| crystal | space group | system | theory | remark | result |
|---|---|---|---|---|---|
| diamond cubic Si | Fd-3m, cubic | Ga–Mn complex (Ga_Si–Mn_i), net charge 0, S = 2 spin state, roughly Cs-symmetric | r2SCAN on HSE06 geometries | - | total spin population on the Ga atoms 0.06 electrons; total spin population on the Mn atoms 3.62 electrons; total spin population on the Si atoms 0.33 electrons |
| oxygen-vacancy–hydrogen complex near the interface of an amorphous ZrO2 film on amorphous SiO2 | - | 0.3 Å deep in a-ZrO2, measured from interface 1 | TASK | one site in one model; the passivant doesn't stay bonded at the defect; includes a wider rearrangement of the stack; the same calculation in HSE06 missed its lab check | (+3/+1) charge transition level above the VBM of amorphous ZrO2 1.92 eV |
| a-In-Zn-O (cation ratio In:Zn = 2:1) | - | O atom (bonded to 4 In at 2.11 to 2.30 Å), pristine, quenched model 4 | HSE06 on r2SCAN geometries | such values missed their lab check; a learned potential made the glass | ¹⁷O C_Q 4.67 MHz |
| MoO2Br2* → MoOBr2* + O* on Si-terminated tetragonal MoSi2(112) with 12.1 O/nm² preadsorbed | - | simulation cell of 1.24 nm² in the surface plane | RPBE//rev-vdW-DF2 | the layer has a lower arrangement that the search missed; the surface itself rearranges; may include a further rebuilding of the surface; only an estimate, as no saddle converged; it binds differently on the clean surface | ΔE_TS relative to the clean surface (gas-phase reference for both) 1.99 eV |
| RuAl(110) with 4.0 Cl per nm² on its terrace | - | etch step *RuCl + *Cl → RuCl2(g) (the Ru is an adatom, and takes Cl from the terrace), 1.00 nm² cell | rev-vdW-DF2//r2SCAN+rVV10 | not checked against measurements; its electronic state is in doubt; r2SCAN+rVV10's magnetism here may be an artefact; the open-shell product is less sure | energy of reaction with the products at infinite separation 5.09 eV; desorption energy of the gaseous product relative to its most stable adsorbed state found 4.61 eV |
| Cl-passivated Si0.5Ge0.5(100)-2×1 (1 Cl/dimer atom) at an added O coverage of 13.1 atoms nm⁻² | - | lateral cell area of 1.23 nm² | r2SCAN+rVV10 | a rebuilt layer, which a real surface needn't reach; one random arrangement of the alloy | mean net atomic charge (Bader) of added O with 2 Si neighbours -1.68 e; d_O-Si (avg.), added O bound to 2 Si 1.621 angstrom |
| bare ZrN(100) | - | ordered monolayer of the carboxylic acid C13H26O2 (R-COOH → RCOO* + ½ H2, R = dodecyl), 3.18 molecules per nm², 1 per cell | BEEF-vdW on rev-vdW-DF2 geometries | not checked against measurements | grafting energy per molecule from the vapour onto the ungrafted surface (favourable when negative) -3.63 eV; bare-substrate work function 2.71 eV |
| nitrogen vacancy with an added hydrogen atom near the interface of Si3N4 deposited on the polar faces of GaN | - | 5.1 Å into amorphous Si3N4 from interface 1 (Ga face, (0001), of GaN) | HSE06 | one site in one model; includes a wider rearrangement of the stack; its rebonding leaves an atom further out short of a bond; the passivant doesn't stay bonded at the defect; its depth differs with its charge; not checked against measurements | hydrogen binding energy referenced to the free atom (Fermi energy at the GaN valence-band maximum, positive if favourable) 3.39 eV |